DFT results

ordered Sr0.5Ca0.5HfO3 in P4/mmm by DFT (PBE) → calculated smallest direct gap 3.950 eV